First-principles data

r²SCAN+rVV10 gives the reaction Zn-O + HCl → Zn-Cl + H-O of one molecule with one Zn-O bond in amorphous InGaZnO4 (at one 2.01 Å bond picked as typical, with the attacked Zn bonded to 4 O, and the leaving O to 2 Zn and 2 In at angles of 107°, 118° and 127° to the bond, in the product) (remark: a learned potential made the glass; other bonds change too; the molecule falls apart with no barrier) a distance between the attacked Zn and the leaving O of 3.71 angstrom, a separation between the Zn under attack and the incoming molecule's Cl of 2.41 angstrom, an interatomic distance between the reacting molecule's Cl and the migrating H of 3.05 angstrom and an internuclear distance r from the migrating H to the leaving-group O of 0.98 angstrom.